First-principles data

crystal, theory, remark, valence band discontinuity ΔEv (positive if higher in the film) [eV], conduction band discontinuity ΔEc (positive if higher in the film) [eV]
"film of Ga2AsP(112) [P-4m2] [zincblende (110)] on CuAlSe2(110) [I-42d], coincidence cell 2", r2SCAN+rVV10, not checked against measurements, 0.00, -0.13
"I-42d AgGaTe2(110) on I-42d AgAlTe2(110), fit 4", r2SCAN+rVV10 with dielectric-dependent hybrid r2SCAN band edges, this method missed its lab check, 0.31, -0.82